phosphorus-doped SiGe (F-43m) with a dopant concentration of 8.7×10²⁰ atoms/cm³ (3.7% of the germanium replaced), ordered alloy phase, periodic dopants in the neutral charge state, undoped r2SCAN lattice vectors, spin-orbit effects omitted / TASK on r2SCAN geometries (remark: not checked against measurements) / Fermi level relative to the conduction band minimum of the undoped host at the same electron concentration with a jellium background 0.263 eV
low-density amorphous InGaZnO4 (4.75 g/cm³), O atom (bonded to 2 Ga and 1 Zn; 2.81 Å from the defect) at an O vacancy holding one H (charge -1; as H on metal; the missing O was bonded to 1 Ga and 2 Zn; nearest metals Ga at 1.8 Å, Zn at 2.3 Å, Zn at 2.7 Å, In at 3.1 Å and Ga at 3.8 Å) / r²SCAN (remark: not checked against measurements; a learned potential made the glass; metals trap two of the electrons, and in HSE06 such forms are almost never as stable as charge +1; without the cell's charged background, about 0.2 eV higher per unit of positive charge; with the core hole its sign may differ) / O 1s binding energy shift without final-state effects, relative to the O average in the defect-free film 0.71 eV / ΔE_B(O 1s, initial state) with respect to the same site in the defect-free cell -0.53 eV
adsorbate-free m-ZrO2(-111), reaction Zr* + Hacnac(g) → Zr(acnac)* + H* (on O) (acnac = 4-iminopent-2-en-2-olate) at a top Zr atom (originally bonded to 6 O), surface area of 1.33 nm² per cell / RPBE//r2SCAN+rVV10 (remark: not checked against measurements) / ΔE of ligand uptake -0.40 eV
InCl2(H2O)-SbH2 (InSb cluster model) + H2O at TS1 of aqueous In-Sb bond cleavage, 3 further explicit waters, in pure water, hydrolysis; at this point: H transfer / B3LYP-D4/C-PCM / In–Sb_LG distance (LG: leaving group) 2.770 Å / imaginary frequency (absolute value) 520 cm-1
H-terminated Si(100)-(2×1) (one H per dimer atom), band of the symmetric B-Cl stretch of Cl bonded to B (mixed with the motion of the slab's own bonds; Si-B stretch of B bonded to two Cl and Si; one mode per cell) at the reacting site after the step Si-H* + BCl3 → Si-BCl2* + HCl, in-plane cell area of 1.2 nm² / GGA-PBEsol (remark: the product may have lower forms; less sure, as it couples to atoms that were held) / harmonic vibrational wavenumber ν̃ 436 cm-1
unsupported (111) nanosheet comprising 3 cationic layers of orthorhombic Pca21-HfO2, polar axis ∥ c, 4 (O → 2 F)/45 Å² on each face, +/− faces defined by as-cut P / one-shot HSE06 on r2SCAN+rVV10 orbitals and geometries (remark: not checked against measurements) / energy of the parent bulk crystal relative to the bulk monoclinic (P21/c) phase 71.9 meV per cation
zinc-blende InP in F-43m, Pd on In's site / DD-RSH-CAM (remark: less sure for a partly filled d or f shell) / charge-state transition level (+1/0) referenced to the VBM 0.27 eV / donor ionization energy (+1/0) 1.18 eV / acceptor ionization energy (0/-1) 0.56 eV / charge-state transition level (0/-1) under the CBM 0.89 eV
MoCl5* → MoCl4* + Cl* on the Si-terminated (10-11) surface of hexagonal MoSi2 / rev-vdW-DF2 (remark: this method puts whole depositions too far uphill; the surface itself rearranges) / energy of reaction with all species adsorbed separately -0.60 eV
beta-Si3N4 in P63/m, Mn on Si's site, charge -1, spin 2, about Cs symmetry, nucleus: Si with 4 N at 1.69 to 1.74 Å, 3.04 Å from the atom with the most spin / HSE (remark: the isotropic part lacks core polarization) / ²⁹Si principal hyperfine coupling constant (smallest in magnitude) -4.75 MHz / ²⁹Si hyperfine parameter A_2 (principal values ordered by magnitude) -5.07 MHz / largest-magnitude principal component of A(²⁹Si) -6.91 MHz
gaseous Si(NH2)2, name: diamidosilicon / ωB97X-D3(BJ) / Si–N distance (center to ligand) 1.718 Å / N–Si–N angle 100 deg
reaction Co(cyclo[CCHCHCHCH])* → Co* + cyclo[CCHCHCHCH]* on Co/Si-terminated CoSi(100) precovered with 15.4 Si per nm², in-plane cell area 1.17 nm² / optB88-vdW//rev-vdW-DF2 (remark: the same calculation in rev-vdW-DF2 missed its lab check on clean surfaces' barriers; the surface itself rearranges; the barrier may be too high, as the path starts above the reactants' lowest state; the saddle has no imaginary mode on a rigid slab) / barrier height from the adsorbed reactant to the transition state 1.87 eV
vacant O site near the junction of Si2N2O with the (001) surface of Si, 0.1 Å into the Si from interface 2, at a site bonded to 2 Si, Fermi level at the VBM of Si, against O2 molecules / HSE (remark: one site in one model; not checked against measurements) / ΔE_f, charge state 0 5.20 eV
gas-phase reaction WCl5(OSiMe3) → WCl5 + OSiMe3 / ωB97M(2)//PBE0-D3(BJ) (remark: not checked against measurements; spin-orbit coupling is treated only roughly) / BDE at 298 K 348.0 kJ/mol
pristine Rh(111), C atom (in C2H5; bonded to 2 H and C, and to Rh of the surface) of the adsorbed product of the step ZnEt2 → ZnEt* + Et*, θ = 1.01 nm⁻² / r2SCAN ΔSCF on r2SCAN+rVV10 geometries (remark: its lab check passed, but had no case like this; the product may have lower forms) / C 1s core-level binding energy (CLBE, Fermi-level reference, aligned to one measured peak) 282.94 eV
Ge dangling bond (backed by three Ge) with added OH near the interface of Al2O3 on Ge(001), 0.5 Å from the bottom Al2O3/Ge(001) interface (interface 2), on the Ge side / HSE (remark: one site in one model; the site was built around H, so may be tight; a lower structure may be missing; not checked against measurements) / passivation reaction energy (negative if exothermic) exchanging atoms with O2 molecules and H2 molecules (Fermi level at mid-gap of Ge) -2.90 eV / ΔE_pass (from H2O, 1/2 H2 released, E_F at Ge midgap, negative if exothermic) -0.29 eV
anatase TiO2 with 2 Sc for Ti and 2 F for O in 8 formula units, lowest arrangement found, stress-free, space group C2/m, the ideal anatase cell's axes a ≤ b, single domain at 0 K and fixed strain / r2SCAN+rVV10 with PBEsol's Born charges and ε∞ (remark: this method missed its lab check) / average static dielectric constant 32.7 / zero-frequency relative permittivity along a 39.1 / static ε_r along b 41.4 / static dielectric constant along c 17.5
nickel monoaluminide in Pm-3m, shear plane (110), shear direction [1-11], remaining stresses zero / RPBE / shear stress based on instantaneous area at a shear strain γ of 38.5% 7.66 GPa
a-GaZnO (Ga:Zn = 1:1), Ga atom (neighbours O at 1.81, 1.83, 1.87 and 1.90 Å; nearest metal Zn at 3.05 Å; 4.19 Å from the defect) at an O vacancy (charge +1; the missing O was bonded to 2 Ga and 1 Zn; nearest metals Ga at 1.6 Å, Zn at 2.6 Å, Ga at 2.7 Å, Ga at 3.1 Å and Zn at 3.2 Å) / r²SCAN (remark: not checked against measurements; a learned potential made the glass; this method's Ga and In couplings were 30 to 70% too small in two measured radicals; the isotropic part lacks core polarization; this form is never the stable one in HSE06) / isotropic ⁶⁹Ga hyperfine interaction A_iso 101 MHz / principal hyperfine parameter A_ii(⁶⁹Ga), smallest by absolute value 96.0 MHz / intermediate-magnitude principal value of the ⁶⁹Ga hyperfine tensor 97.0 MHz / ⁶⁹Ga hyperfine tensor eigenvalue of greatest magnitude 110 MHz
FeAl in Pm-3m, (110) surface, 16.1 Å slab, relaxed in the 1×1 cell, cut between atomic planes 2.01 Å apart, with Fe and Al outermost on both sides, for the Fe atom 0.47 Å below the outermost atom / r²SCAN (remark: a lower, probably false magnetic state was set aside) / outward displacement from the ideal bulk position -0.13 Å / in-plane displacement from the bulk position 2.46 Å / net Bader charge -1.38 e / shortest Fe-Fe interatomic distance 2.301 Å
amorphous mixed oxide of indium, gallium and zinc in the atomic proportions 1:3:6, O atom (neighbours Ga at 1.92 Å (which has 4 O), Zn at 1.96 Å (4 O), In at 2.09 Å (5 O); 1.95 Å from the defect) at an O vacancy (charge +1; the missing O was bonded to 1 In, 2 Ga and 1 Zn; nearest metals Ga at 1.7 Å, Zn at 1.9 Å, In at 2.5 Å, Ga at 2.7 Å and Ga at 3.0 Å) / LAK on r2SCAN geometries (remark: a learned potential made the glass; it may ionize in a larger cell; this form is never the stable one in HSE06) / s-like net spin within the atom's PAW radius 0.011 electrons / p-projected spin density integrated over the atomic PAW sphere 0.036 electrons
gaseous Al(NEt2)3, name: tris(diethylamido)aluminium / r2SCAN-D4//ωB97X-D3(BJ) (remark: not checked against measurements; the ion is at best metastable) / EA_ad 0.02 eV / vertical detachment energy of the anion 0.91 eV
Hf0.5Zr0.5O2 (polar orthorhombic Pca2₁) doped with Y on 18.8% of the cation sublattice and charge-balanced by vacancies on 4.69% of O sites, cell and ions relaxed to zero stress, single Hf13Zr13Y6O61 SQS cell, single-domain state, 1 along the long axis, 3 along P measured from the fluorite phase / r²SCAN (remark: not checked against measurements; the polar phase is strongly distorted; a more distorted form of the stress-free polar phase is lower; functionals disagree widely) / e33 -0.62 C m⁻²
gaseous Zn(OtBu), name: (tert-butoxo)zinc / CCSD(T)//ωB97X-D3(BJ) (remark: not checked against measurements; the ion is at best metastable) / adiabatic ionization potential 7.95 eV
an N vacancy near the interface of SiO2 on Si3N4, 4.6 Å into the amorphous Si3N4 from interface 1, at a site bonded to 3 Si / HSE (remark: one site in one model; this method missed its lab check) / isotropic hyperfine coupling constant A_iso of the 29Si nucleus with the most spin density, charge state -2 -557.1 MHz
Si substituting for Al at the Σ5 (310)[001] symmetric tilt grain boundary in RhAl with the CsCl structure, substitutional at an Al site 1.3 Å from the GB plane, one solute per 0.84 nm² / r²SCAN (remark: not checked against measurements) / solute binding energy relative to a substitutional site in bulk RhAl, negative if bound -0.56 eV
amorphous SiO2 with 4.1 F per nm², etch step (*O)2SiF2 + CF2(g) → (*O)SiF2-CF2-*O (CF2 inserting into the Si-O back bond), at a site with one Si that starts bonded to F at 1.56, F at 1.58, O at 1.60 and O at 1.61 Å, whose 1.61 Å bond breaks, 1.45 nm² cell / r2SCAN+rVV10 (remark: one patch of a glass that a learned potential made; one site of one small amorphous model; the surface is metastable, as it has a lower form; charges from the smooth valence density) / total QTAIM charge of the gas-derived atoms at the transition state -0.19 e / Σq_Bader (gas-derived atoms, products adsorbed) -0.12 e
gas-phase dissociative ionization e⁻ + Ge(OH)(dmap) → Ge(dmap)⁺ + OH + 2 e⁻, dmap: 1-dimethylamino-2-propoxo / r2SCAN-D4//ωB97X-D3(BJ) (remark: not checked against measurements) / thermodynamic energy threshold E_thr at 0 K 9.58 eV
Ab Bc-stacked BN bilayer at 0° twist, under -1% biaxial strain, stacking listed bottom to top, anions in uppercase / rev-vdW-DF2 (remark: not checked against measurements) / potential step (top vacuum minus bottom vacuum) 127.1 mV / rigid-layer shear mode frequency 34.3 cm-1 / interlayer breathing mode frequency in the rigid-layer approximation 85.8 cm-1 / mean on-site electrostatic potential of the top layer with respect to that of the bottom layer 123.3 mV
gaseous MnMe2, name: dimethylmanganese / ωB97X-D3(BJ) / zero-point energy 1.858 eV
hydroxylated wz-ZnO(0001) (5.6 μ-OH nm⁻²), C atom (in C2H6GaO; bonded to 3 H and C) of the adsorbed product of the step O-GaEt2* + H2O → O-GaEt(OH)* + C2H6 (earlier: GaEt3 binds at O-H and loses Et as C2H6), θ = 0.92 nm⁻² / HSE06 ΔSCF on r2SCAN+rVV10 geometries (remark: not checked against measurements; the slab has an unscreened polarization field; the product may have lower forms) / C 1s core-level shift with respect to C bound to 3 H and one C in gas-phase triethylgallium -1.78 eV
unsupported (101) nanosheet comprising 6 cationic layers of orthorhombic Pca21-Hf0.5Zr0.5O2, c-axis polarization, alternating hafnium and zirconium planes, uptake of 3 H2O per face, negative face gaining 1 H⁺ from the positive face, both per 37 Å² cell / r2SCAN on r2SCAN+rVV10 geometries (remark: not checked against measurements; sensitive to the arrangement of H) / ΔE_vac (P+ surface minus P− surface) 1.26 eV
Ca/1H-WS2 free-standing monolayer with one S2 double vacancy, both S atoms of a column removed (one Ca atom) / RPBE on r2SCAN+rVV10 geometries (remark: not checked against measurements) / penetration barrier through the sheet from the landing site 7.57 eV